Simulation summary

Na5HCl4 (space group No. 139), neutral F interstitial (F_i), pure-element reservoirs, 30-atom supercell by N12 (remark: doubtful: it includes the strain energy of another functional's geometry) => formation energy -0.82 eV
mercury polonide (HgPo) (space group No. 152) by DD-RSH-CAM => calculated widest gap near the Fermi level 0.539 eV, calculated gap between filled and empty levels 0.539 eV
In2Ga2Al3N7 (space group No. 8), B dopant on an Al site (B_Al) (site 3 of 3), 1/6 substitution by DFT-PBEsol => substitution energy 2.38 eV
Mo2Rh3Co3 (space group No. 187), Au dopant on a Co site (Au_Co), 1/9 substitution by HSE03 => density of states within about 0.4 eV of the Fermi level 0.505 states/eV per atom, spin polarisation near the Fermi level 1.35 %, net spin moment of the cell 14.69 μB, largest spin moment on one atom 2.149 μB
ScAuO3 (space group No. 65), neutral native Au interstitial (Au_i), 30 atoms per supercell by r2SCAN+D3(BJ) => calculated gap between filled and empty levels 0.000 eV
La3BiSe2 (space group P-3m1), Te substituting for Se, 1 in 8 by DFT-PBEsol => density of states within about 0.4 eV of the Fermi level 0.511 states/eV per atom
(11-20)-oriented Zr2TaMoC4 surface (space group No. 160), slab thickness = 4.8 Å by DFT-r2SCAN => surface energy 3.22 J/m²
HfZrTi2Sn2S12 (space group P1) by r2SCAN+D3(BJ) => formation energy -1.30 eV per atom
V2W5C2N5 (space group No. 156), Mo dopant on a W site (Mo_W) (site 4 of 5), doped with 20% molybdenum by r2SCAN+SOC => density of states within about 0.4 eV of the Fermi level 0.321 states/eV per atom
manganese(II) nitride (Mn3N2) (space group No. 167), (0001) facet, slab thickness = 9.1 Å by PBEsol+SOC => magnetic moment 1.12 μB per atom
ε-FeSi (space group P213), Zn substituting for Si, 1 in 16 by DFT-r2SCAN => lattice constant a 4.459 Å, mean distance from the doped site to its 13 nearest neighbours 2.579 Å
Nb12AlSi5C6 (space group No. 189) by DFT-PBEsol => energy of mixing from Nb2AlC and Nb2SiC in the P63/mmc structure 5.555 meV/atom
MgY2Ag (space group No. 225), Au dopant on an Ag site (Au_Ag), 1/8 substitution by r2SCAN+D3(BJ)+SOC (remark: doubtful: it includes the strain energy of another functional's geometry) => substitution energy -1.26 eV
(001)-oriented IrIn2O6 surface (space group No. 136), slab thickness = 4.9 Å by r2SCAN+D3(BJ) => magnetic moment 0.32 μB per atom
Co5Pt7 (space group No. 8), neutral H interstitial (H_i), in the platinum-rich limit, using a cell of 36 atoms by DFT-r2SCAN => formation energy 0.60 eV
SrNiGe3 (space group No. 107) by PET-OMat-S (machine-learned potential) => lowest optical phonon at the zone centre (negative if imaginary) 98.31 cm⁻¹
(100)-oriented Ir4Ni5 surface (space group No. 139), slab thickness = 7.8 Å by DFT (LDA) => magnetic moment 0.27 μB per atom
(010)-oriented BaCu2Si surface (space group No. 59), slab thickness = 13.1 Å by vdW-DF-cx => work function 3.26 eV
Cs3RbGd4Se8 (space group R-3m) by DFT-r2SCAN => magnetic moment 1.75 μB per atom
(100)-oriented Y2CuSe surface (space group No. 63), slab thickness = 3.9 Å by PET-OMAD-S (machine-learned potential) => surface energy 1.18 J/m²
Ca6NiAs2 (space group No. 189), neutral As vacancy (V_As), 27 atoms per supercell by DFT-r2SCAN => density of states within about 0.4 eV of the Fermi level 0.468 states/eV per atom
ordered Mn3Si0.5Ge0.5C (space group No. 121) by MACE-MPA-0 (machine-learned potential) => shear modulus (Hill average) 68.55 GPa, Young's modulus (Hill average) 180.0 GPa, highest zone-centre vibration of the computed cell 566.9 cm⁻¹, energy of mixing from Mn3GeC and Mn3SiC in the I4/mcm structure 0.787 meV/atom, Poisson's ratio (Hill average) 0.313, longitudinal speed of sound in a polycrystal 5.992 km/s
Ag2HgSe2 (space group No. 12), neutral native Hg interstitial (Hg_i), pure-element reservoirs, 35-atom supercell by DFT-PBEsol => formation energy 0.72 eV
Mn6Al11Tl (space group No. 12), near pair by DFT-HSE06 (remark: not the ground state) => density of states within about 0.4 eV of the Fermi level 0.399 states/eV per atom, spin polarisation near the Fermi level -23.51 %, net spin moment of the cell 38.49 μB, largest spin moment on one atom 3.728 μB